Simulation summary

* calcium copper oxide (CaCuO2) in C2/m: r2SCAN shifted to the HSE06 gap refractive index extrapolated to infinite wavelength 1.98, optical permittivity ε_opt 3.91, optical constant n at 589 nm 2.03, long-wavelength birefringence 0.258, Δn at 589 nm 0.306, Abbe's number 22
* C7H9Cl3GaN in P-1: r2SCAN r2SCAN band gap without spin-orbit coupling 3.98 eV